monoclinic iodosyl sulfate [C2/c, monoclinic] | r2SCAN+rVV10 shifted to the HSE06 gap | refractive index at 589 nm approximately along c*: 1.89 | refractive index at 589 nm for light polarized along b: 2.44 | index of refraction at 4° to the a-axis for a wavelength of 589 nm: 2.49
monoclinic Y2CuAuSn2 [Pm, monoclinic] | r2SCAN | Y 4d partial density of states at the Fermi level per eV per Y atom: 0.18 | Cu 3d partial density of states at the Fermi level per eV per Cu atom: 0.017 | Au 5d partial density of states at the Fermi level per eV per Au atom: 0.013 | Sn 5s partial density of states at the Fermi level per eV per Sn atom: 0.001 | Sn 5p partial density of states at the Fermi level per eV per Sn atom: 0.064
monoclinic NaZrVO5 [C2/c, monoclinic] | r2SCAN | Bader volume averaged over Na sites: 9.3 Å^3 | Bader volume averaged over Zr sites: 10.2 Å^3 | Bader volume averaged over V sites: 7.5 Å^3 | Bader volume averaged over O sites: 16.9 Å^3
NaTiGe(PO4)3 [R-3] | r2SCAN | energy spacing of the two uppermost valence bands: 0.00 eV
monoclinic Cs2Mg2Te2Se [C2/m, monoclinic] | r2SCAN+rVV10 | electron DOS mass m_de: 0.27 m₀ | N_c at 300 K: 3.4e+18 cm^-3 | energy offset of the second conduction band from the first: 0.57 eV | hole effective mass m_p*: 2.3 m₀ | m_dh*: 4.3 m₀ | effective density of states at the valence band edge at 300 K: 2.2e+20 cm^-3
orthorhombic EuSbO2I [Cmcm, orthorhombic] | r2SCAN | energy above the convex hull: 0.0 meV atom⁻¹ | cohesion energy: 4.35 eV/atom | D_calc: 6.56 g/cm3 | spin-orbit-corrected formation energy per atom: -2.001 eV/atom
tetragonal Pr2Mn2O3Se2 [I4/mmm, tetragonal] | r2SCAN shifted to the HSE06 gap | RI (long-wavelength limit): 2.37 | electronic dielectric constant: 5.62 | refractive index at 589 nm: 2.48 | zero-frequency electronic birefringence Δn(0): 0.096 | 589 nm birefringence: 0.131 | threshold energy for direct absorption of 1 per micrometer: 3.12 eV
orthorhombic TmYAg2Te4 [Cmm2, orthorhombic] | r2SCAN+rVV10 | energy spacing of the two uppermost valence bands: 0.17 eV
C10H10Cl2N2 [C2/c] | r2SCAN+rVV10 | formation energy per atom: -0.16 eV/atom
rhombohedral PaOICl [R3m, rhombohedral] | r2SCAN+rVV10 | magnetic moment: 0.25 μB per atom
monoclinic SrLaPd2 [P2_1/m, monoclinic] | r2SCAN | Bader volume averaged over Sr sites: 21.0 Å^3 | Bader volume averaged over La sites: 23.6 Å^3 | Bader volume averaged over Pd sites: 30.9 Å^3
monoclinic C12H14CoLiN10O2 [C2/c, monoclinic] | r2SCAN+rVV10 | electron effective mass along b: 40 m₀ | effective electron mass in the c direction: 47 m₀
tetragonal CePu4Co3 [P4/mbm, tetragonal] | r2SCAN | closest Ce–Co contact distance: 2.43 Å | closest Pu–Co contact distance: 2.71 Å
monoclinic strontium tellurate [P2/c, monoclinic] | r2SCAN | electron DOS mass m_de: 0.56 m₀ | N_c at 300 K: 1e+19 cm^-3 | energy offset of the second conduction band from the first: 1.91 eV | hole effective mass m_p*: 3.0 m₀ | m_dh*: 3.7 m₀ | effective density of states at the valence band edge at 300 K: 1.8e+20 cm^-3
Mg8Ir2In [Cm] | r2SCAN | bulk resistivity times mean free path along the axis where the product is largest: 22.7 ×10⁻¹⁶ Ω m²
hexagonal Cr4InAlC2 [P-6m2, hexagonal] | r2SCAN | magnitude of C_Q(Al): 15.5 MHz | highest ν_NQR(Al): 4.66 MHz | main component V_zz of the EFG tensor at C: 0.15 ×10²¹ V/m² | η_Q(C): 0.00
triclinic Bi2CuIrO6 [P-1, triclinic] | r2SCAN+U | DOS at E_F with SOC: 0.26 per eV per atom
orthorhombic NbIr [Pmma, orthorhombic] | r2SCAN | closest Nb–Ir contact distance: 2.76 Å
rhombohedral Y8CP3Te4 [R-3m, rhombohedral] | r2SCAN+rVV10 | ε″ (interband, 3 eV): 7.2 | ε″ (interband, 5 eV): 9.8
monoclinic Ag5SnSe6 [C2/m, monoclinic] | r2SCAN | n(Ag 4d) per atom summed over filled states: 9.7 | centroid of the occupied Ag 4d PDOS (E_F = 0): -4.02 eV | n(Sn 5s) per atom summed over filled states: 1.3 | centroid of the occupied Sn 5s PDOS (E_F = 0): -7.75 eV | n(Sn 5p) per atom summed over filled states: 2.0 | n(Se 4p) per atom summed over filled states: 4.7
orthorhombic Sr2MnSbSe5 [Cmc2_1, orthorhombic] | r2SCAN+rVV10 | closest Mn–Se contact distance: 2.40 Å | closest Sb–Se contact distance: 2.63 Å | closest Sr–Se contact distance: 3.12 Å
hexagonal Hf3Mo3AsP2 [P-62m, hexagonal] | r2SCAN | main component V_zz of the EFG tensor at Hf: 13.7 ×10²¹ V/m² | η_Q(Hf): 0.91 | magnitude of C_Q(Hf): 1115 MHz | highest ν_NQR(Hf): 218 MHz | main component V_zz of the EFG tensor at Mo: 4.42 ×10²¹ V/m² | η_Q(Mo): 0.61
tetragonal Tl2AgAsCl6 [I4/m, tetragonal] | r2SCAN+rVV10 | in-plane (ab) hole effective mass: 0.41 m₀ | hole effective mass along the c axis: 1.0 m₀
monoclinic RbBiGeS4 [P2_1/c, monoclinic] | r2SCAN+rVV10 | bulk modulus B: 22 GPa